First-principles data

When a neutral vacant vanadium site in VMo<sub>2</sub>CrN<sub>4</sub> (space group No. 156) (32-atom host supercell) is calculated with r²SCAN, the density of states N(E) averaged over approximately E<sub>F</sub> ± 0.4 eV is 0.372 states/eV per atom, the spin polarization near the Fermi level is 15.85 %, the net spin magnetic moment per cell is 13.59 μ_B and the largest local magnetic moment (spin contribution) is 2.381 μ_B.
When Ni<sub>4</sub>AuSn (space group No. 12) is calculated with PBEsol, the density of states N(E) averaged over approximately E<sub>F</sub> ± 0.4 eV is 1.197 states/eV per atom.